P63/mmc WB2(10-12) on Fm-3m VN(100) | r2SCAN+rVV10 | ideal work of separation: 2.59 J m⁻² | minimum atom–atom distance between film and substrate: 1.98 angstrom | junction contact potential: 0.993 eV
I41/amd YPO4(100) on I-42d CdSnAs2(101) | r2SCAN+rVV10 | ideal work of separation: 0.478 J m⁻² | minimum atom–atom distance between film and substrate: 2.35 angstrom | interface dipole potential step ΔV: -0.208 eV
CoSn2(100) [I4/mcm]/YSi2(10-11) [P6/mmm] interface | r2SCAN+rVV10 | ideal work of separation: 1.35 J m⁻² | minimum atom–atom distance between film and substrate: 2.32 angstrom | junction contact potential: 0.319 eV
BaTiO3(100) [P4mm]/LaOF(001) [P4/nmm] interface | r2SCAN+rVV10 | ideal work of separation: 2.05 J m⁻² | minimum atom–atom distance between film and substrate: 1.91 angstrom | interface dipole potential step ΔV: -1.08 eV
W2C(101) [Pbcn]/HfS2(0001) [P-3m1] interface | r2SCAN+rVV10 (remark: this method failed a lab check: work of separation) | ideal work of separation: 1.86 J m⁻²
Zr(0001) [P63/mmc]/Rh(111) [Fm-3m] interface | r2SCAN+rVV10 | ideal work of separation: 5.71 J m⁻² | minimum atom–atom distance between film and substrate: 2.48 angstrom | junction contact potential: -0.928 eV
NaCl(100) [Fm-3m]/PtP2(100) [Pa-3] interface | r2SCAN+rVV10 | ideal work of separation: 0.418 J m⁻² | minimum atom–atom distance between film and substrate: 2.86 angstrom | interface dipole potential step ΔV: -0.867 eV
I4/mmm ZrH2(101) on Im-3m W(110) | r2SCAN+rVV10 | ideal work of separation: 3.66 J m⁻² | minimum atom–atom distance between film and substrate: 1.90 angstrom | junction contact potential: -1.20 eV